Calculated properties

| crystal | symmetry | system | theory | remark | defect formation energy [eV] |
|---|---|---|---|---|---|
| AlCoMo3Nb3 | R3, rhombohedral | neutral v_{Nb}, 32-atom cell, μi = μi(pure element) | r²SCAN | - | 3.34 |
| BiI6InNa2 | R3, rhombohedral | neutral v_{Na} (site 2 of 2), 40-atom cell, μi = μi(pure element) | r2SCAN+D3(BJ) | - | 2.86 |
| ordered Sn0.375Si0.625 | P-4m2, tetragonal | neutral v_{Si} (next to 2 Si and 2 Sn), supercell of 32 atoms, under tin-rich conditions | MACE-MPA-0 (machine-learned potential) | doubtful | 1.77 |
| ordered MoS0.5Se0.5Te | Pm, monoclinic | neutral Cu_{i}, 36-atom cell, μi = μi(pure element) | TM | doubtful: it includes the strain energy of another functional's geometry | 1.35 |